Task: estimate the RPBE//r2SCAN+rVV10 result for the reaction La* + 3 F* + TMEDA(g) → La vacancy + LaF3(TMEDA)(g) (TMEDA = tetramethylethylenediamine) at a top La atom (originally bonded to 9 F) on LaF3(0001) (1.33 nm² cell) (remark: not checked against measurements).
Answer: overall ΔE per removed atom 1.98 eV

Task: estimate the r2SCAN meta-GGA result for an O atom (bonded to 3 In and 1 Ga; 3.66 Å from the defect) at an O vacancy holding one H (charge -1; as H on metal; the missing O was bonded to 1 In, 1 Ga and 1 Zn; nearest metals Zn at 1.6 Å, Ga at 2.0 Å, In at 2.5 Å, Ga at 3.2 Å and Zn at 3.7 Å) in low-density amorphous InGaZnO₄ (4.75 g/cm³) (remark: not checked against measurements; a learned potential made the glass; metals trap two of the electrons, and in HSE06 such forms are almost never as stable as charge +1; without the cell's charged background, about 0.2 eV higher per unit of positive charge; with the core hole its sign may differ).
Answer: ΔEB(O 1s, initial state) with respect to the pristine-film O average -0.25 eV and defect-induced initial-state shift in the O 1s binding energy of the same atom -0.82 eV

Task: estimate the r2SCAN meta-GGA result for HfO₂ in P2₁/c (monoclinic baddeleyite phase, a < b < c, β = 100°, [010] tension, all other stress components relaxed).
Answer: small-strain Young's modulus 276 GPa

Q: What does scalar-relativistic ωB97M-V give for an isolated Ga⁰–Ge⁰ atom pair (lowest potential curve found, separated-atom asymptote set to zero) (remark: not checked against measurements)?
A: The energy relative to the separated atoms at R = 0.6 Å is 867.3 eV, the energy relative to the separated atoms at R = 0.7 Å is 507.2 eV, the energy relative to the separated atoms at R = 0.8 Å is 297.5 eV, the energy relative to the separated atoms at R = 0.9 Å is 172.2 eV, the energy relative to the separated atoms at R = 1 Å is 103.2 eV and the energy relative to the separated atoms at R = 1.1 Å is 63.74 eV.

Task: estimate the transition-state theory on optB88-vdW//r2SCAN+rVV10 result for the reaction [C4H9S]* + Ru(EtCp)2 → EtCp* + [C4H9S]Ru(EtCp) (Ru(EtCp)2 = bis(ethylcyclopentadienyl)ruthenium) at a full inhibitor layer of butanethiol (bound by BuSH + OH* → C4H9S* + H2O; 3.0 per nm²) on hydroxylated m-ZrO₂(1̄11) with 4.5 bridging OH/nm² (1.33 nm² periodic slab, gas held at 10 Pa) (remark: not checked against measurements; no saddle was found; the products lie above the transition state; with estimated vibrations).
Answer: log10 of the reaction probability per impingement at T = 250 °C -28.4

Task: estimate the r2SCAN with HSE06 band edges result for Zr on the Si site (ZrSi) in sinoite (Si₂ON₂).
Answer: zero-phonon line for hole capture in charge state -2 5.34 eV, Franck–Condon relaxation energy on hole trapping by the -2 charge state 1.37 eV, mean phonon energy of the q → q + 1 hole-capture transition with q = -2 72 meV, classical barrier ΔEb for non-radiative hole capture in the -2 charge state 2.88 eV and PL FWHM (300 K, hole capture, initial charge -2) 0.79 eV

Task: estimate the RPBE + defect scattering theory result for the Hf vacancy (VHf) in HfSi₂ in Cmcm (remark: not checked against measurements).
Answer: Tr(Δρ0)/(3c) (c → 0) 34.1 μΩ cm per at.%

Q: What does transition-state theory on RPBE//r2SCAN+rVV10 give for the reaction H* + H* → H2(g) (recombinative desorption; both atoms leave one Ge atom) with both atoms from the first of two neighbouring top atoms that aren't dimerised (GeH-H and SnH-H) on Ge(001)-2x1:H (A = 2.56 nm² per surface cell) (remark: r2SCAN+rVV10 missed its lab check on barriers)?
A: The log10 of the rate constant in s⁻¹ at 300 °C is 0.7, the log10 of the rate constant in s⁻¹ at 400 °C is 2.6 and the log10 of the rate constant in s⁻¹ at 500 °C is 4.1.

Q: What does r2SCAN with a full core hole give for an O atom (neighbours Zn at 1.94 Å (which has 5 O), Zn at 1.99 Å (4 O), Zn at 2.00 Å (4 O), Zn at 2.01 Å (4 O)) in amorphous indium-zinc oxide (1:3 In:Zn) (non-defective cell, melt-quench realization 3, spectrum broadened by 1 eV, photon energies calibrated using the experimental ZnO peak) (remark: not checked against measurements; a learned potential made the glass)?
A: The O K-edge absorption intensity at the top of peak 1 of 3 (as a cross section) is 1.20 Mb, the O K-edge XANES peak height (absolute cross section, 2nd of 3 peaks) is 1.19 Mb and the O K-edge XANES intensity at the top of peak 3 of 3 (as a cross section) is 0.44 Mb.

Q: What does r2SCAN+rVV10 give for the reaction [C5H4N]* + Mo(PhEt)2 → [C5H4N]Mo(PhEt)* + PhEt (Mo(PhEt)2 = bis(ethylbenzene)molybdenum) at a full inhibitor layer of pyridine (bound by pyridine → C5H4N* + ½ H2; 4.5 per nm²) on bare TiN(100) (1.78 nm² cell) (remark: not checked against measurements; a structure isn't fully relaxed; from a constrained structure, not a true saddle)?
A: The ΔE‡ relative to the separated reactants is 5.40 eV.

Task: estimate the r2SCAN + spin-orbit coupling + Boltzmann transport with a constant mean free path result for Lu₂Au in Pnma (r2SCAN cell and atomic positions, with c > a > b) (remark: not checked against measurements).
Answer: transverse Lorentz-force magnetoresistance Δρ/ρ (mean over three axes, B × MFP = 100 T nm) 2.9 %, transverse Lorentz-force magnetoresistance Δρ/ρ (mean over three axes, B × MFP = 1000 T nm) 69 %, longitudinal orbital magnetoresistance Δρ/ρ at Bℓ = 100 T nm, averaged over three axes 1.1 % and longitudinal orbital magnetoresistance Δρ/ρ at Bℓ = 1000 T nm, averaged over three axes 21 %

Q: What does scalar-relativistic Hartree-Fock give for an isolated He⁰–Pt⁰ atom pair (energies in the center-of-mass system, classical scattering by the repulsive branch of the lowest state identified) (remark: not checked against measurements)?
A: The momentum-transfer cross section at 100 eV is 1.68 Å², the momentum-transfer cross section at 300 eV is 0.911 Å², the momentum-transfer cross section at 1000 eV is 0.401 Å² and the momentum-transfer cross section at 3000 eV is 0.161 Å².

Q: What does RPBE give for Sn on Si's site in TiSi2 in Fddd (with a the shortest axis and c the longest) (remark: not checked against measurements)?
A: The ΔEf relative to the most stable Sn site (Ti-rich limit set by E_f = 0 for a native defect) is 0.00 eV, the ΔEf relative to the most stable Sn site (Si-rich limit set by E_f = 0 for a native defect) is 1.12 eV and the formation energy relative to the most stable Sn site, at the midpoint of the chemical potential range is 0.00 eV.

Q: What does HSE06 ΔSCF on r2SCAN+rVV10 geometries give for a C atom (in C9H24HfN3; bonded to 2 H, N and C; one of 3 alike) of the adsorbed product of the step N-H* + Hf(NEtMe)4 → N-Hf(NEtMe)3* + HNEtMe on β-Si₃N₄ (0001) facet functionalized with NH₂ at 6.0/nm² and NH at 6.0/nm² (at a coverage of 0.67/nm²) (remark: its lab check passed, but had no case like this; the product may have lower forms)?
A: The binding energy Eb of the carbon 1s level with respect to the vacuum level of the surface without adsorbates (calibrated to one measured line) is 289.46 eV.

Task: estimate the PBE0-D3(BJ)/SMD//B3LYP-D4 with no outer waters result for [Pb(H₂O)₆]²⁺(aq) + C₂H₃N₃(aq) ⇌ [Pb(C₂H₃N₃)(H₂O)₅]²⁺(aq) + H₂O (ligand, in any protonation state: 1,2,4-triazole) (remark: the same calculation in ωB97M-V/SMD missed its lab check; the method's mean absolute error on like measurements is 8.8 log units).
Answer: log10 of the complex formation constant at 25 °C -0.9

Task: estimate the r2SCAN ΔSCF on HSE06 geometries result for an Al atom (bonded to 5 O at 1.83 to 1.89 Å; 2.6 Å from the defect's centre; 4.9 Å into the amorphous Al2O3 from the interface) at interstitial H (charge +1; 4.1 Å into the amorphous Al2O3 from the interface) in a stack of amorphous Al2O3 on amorphous In3GaZn2O8 (remark: atoms' shifts narrowly missed their lab check; one small model of the interface; includes a wider rearrangement of the stack; the frozen core made Al's shifts 12% off in test molecules).
Answer: Al 2p core-level shift relative to the same atom in the defect-free structure 0.52 eV

Task: estimate the r2SCAN on r2SCAN+rVV10 geometries result for a surface Ru atom (bonded to H, 6 Al and 4 Ru, and to C and Pt of the adsorbate; 0.2 Å above the adsorbate-free surface's top heavy atom) beside reacted Pt(MeCp)Me3 (split into C8H12Pt (on Al and Ru), CH3 (on Al and Ru) and H (on Ru)) on clean RuAl(110) (at a coverage of 1.00/nm²) (remark: other products may be lower).
Answer: ground-state partial charge on Ru from Bader analysis -1.09 e and Bader charge on core-ionised Ru, counting the hole's positive charge -1.08 e

Task: estimate the scalar-relativistic r2SCAN result for an isolated Mo⁰–I⁰ atom pair (minimum-energy electronic state among those found).
Answer: relative energy E_rel of the second-lowest vs. the lowest electronic configuration found at 0.4 Å 0.15 eV, relative energy E_rel of the second-lowest vs. the lowest electronic configuration found at 0.5 Å 0.20 eV, relative energy E_rel of the second-lowest vs. the lowest electronic configuration found at 0.6 Å 0.73 eV, relative energy E_rel of the second-lowest vs. the lowest electronic configuration found at 0.8 Å 0.59 eV, relative energy E_rel of the second-lowest vs. the lowest electronic configuration found at 1.2 Å 0.17 eV and relative energy E_rel of the second-lowest vs. the lowest electronic configuration found at 1.3 Å 0.25 eV

Task: estimate the harmonic transition-state theory on optB88-vdW//rev-vdW-DF2 result for the H-transfer step from adsorbed CH₂C(O)CHC(CH₂)O to the Mo(111) surface, CH₂C(O)CHC(CH₂)O* → CH₂C(O)CHC(CH)O* + H* (remark: the same calculation in rev-vdW-DF2 missed its lab check on barriers).
Answer: 200 °C forward rate constant, log10(k/s⁻¹) 3.8, 300 °C forward rate constant, log10(k/s⁻¹) 5.4, 400 °C forward rate constant, log10(k/s⁻¹) 6.5 and log10 kb (s⁻¹ per site, unit coverages) at 300 °C 4.5

Q: What does DFT-LDA give for wurtzite AlN with Ca on 8.33% of the cation sites and Si on 8.33% of the cation sites ((0001) film at +2% biaxial strain, one quasi-random Al40Ca4Si4N48 cell) (remark: not checked against measurements)?
A: The lattice parameter a is 3.186 angstrom and the lattice parameter c is 4.924 angstrom.

Task: estimate the PBEsol (partly with r2SCAN force constants) + T-matrix and Boltzmann transport result for Ru at a substitutional site (RuSi) in Si (neutral point defects, number density 1·10²⁰ cm⁻³) (remark: the same calculation in r2SCAN missed its lab check; from a small supercell, whose images affect the defect strongly).
Answer: relative decrease in lattice thermal conductivity κL at 300 K 49 % and additional thermal resistivity at 300 K 7.4 m K/kW

Q: What does PBEsol ΔSCF on HSE06+D3(BJ) geometries give for an O atom (bonded to 1 H at 0.97 Å and 1 Hf at 1.92 Å with an angle of 131°; 1.2 Å into the amorphous HfO2 from the interface) in a stack of single-layer WSe₂ with an amorphous HfO₂ overlayer (remark: atoms' shifts narrowly missed their lab check; one small model of the interface)?
A: The O 1s chemical shift from the average binding energy in the bulk-like region of the amorphous HfO₂ is -0.20 eV, the O 1s binding-energy shift in the initial-state approximation, referenced to the mean line inside the amorphous HfO₂ layer is -0.76 eV and the final-state (relaxation) component of the O 1s chemical shift referenced to the mean peak position inside the amorphous HfO₂ is 0.56 eV.

Task: estimate the HSE06 ΔSCF result for a C atom (bonded to 1 C at 1.73 Å and 4 Si at 1.88 to 1.92 Å; 2.7 Å from the defect's centre; 1.4 Å into the 4H-SiC from the interface at the Si face (0001) of 4H-SiC) at interstitial H (charge +1; 0.6 Å into the amorphous SiO2 from the interface at the Si face (0001) of 4H-SiC) in a stack of SiO2 on the polar faces of 4H-SiC (remark: atoms' shifts narrowly missed their lab check; one small model of the interface).
Answer: C 1s core-level shift relative to the same atom in the defect-free structure 2.87 eV

Task: estimate the r2SCAN meta-GGA result for Fe in an interstitial position (Feᵢ) in alpha-quartz SiO₂ (net magnetization 3 μB (q = +1), 4 μB (q = 0), metastable geometry for q = 0) (remark: from an extrapolated curve; such values missed their lab check).
Answer: Franck–Condon energy EFC in final charge state 0, from the ground-state geometry of initial charge state +1 2.05 eV and S (q = 0, from the q = +1 geometry) 60